Calculated properties

When an O atom (bonded to 1 In and 3 Zn at 1.93 to 2.34 Å) in a-InGaZnO4 obtained at a quenching rate of 270 K ps⁻¹ (sample 6, generated by quenching, no defect introduced) is calculated with LAK on r2SCAN geometries (remark: such values missed their lab check; a learned potential made the glass), the oxygen-17 quadrupolar coupling C_Q is 2.56 MHz.